Q: What does PBEsol on HSE06 geometries give for a calcium-for-gallium substitution (CaGa) in β-Ga2O3 (charge +1, spin 1, on the Ga site with 6 O at a mean 2.00 Å, about C1 symmetry, nucleus: Ga with 4 O at 1.81 to 1.88 Å, 4.99 Å from the atom with the most spin) (remark: the isotropic part lacks core polarization)?
A: The ⁶⁹Ga isotropic hyperfine coupling is -23.6 MHz and the dipolar hyperfine coupling T(⁶⁹Ga) (A∥ = A_iso + 2T) is -0.57 MHz.

Q: What does DD-PBE0 on HSE06 geometries give for a tin–vacancy defect pair (SnGa–VGa) in gallium nitride (GaN) (charge +1, spin 3/2, about Cs symmetry, nucleus: Ga with 4 N at 1.93 to 1.95 Å, 3.91 Å from the atom with the most spin) (remark: the ground state is unsure; the isotropic part lacks core polarization)?
A: The ⁶⁹Ga isotropic hyperfine coupling is -30.5 MHz and the dipolar hyperfine coupling T(⁶⁹Ga) (A∥ = A_iso + 2T) is 1.04 MHz.